DFT results

Rb<sub>4</sub>In<sub>2</sub>Te<sub>5</sub> (#2)
functional: r²SCAN+rVV10
volume: 41.8 Å³ per atom

KLaP2S6 (P21/c)
functional: r²SCAN+rVV10
density: 2.99 g/cm³
energy above competing phases: -33 meV/atom
cohesive energy: 4.28 eV/atom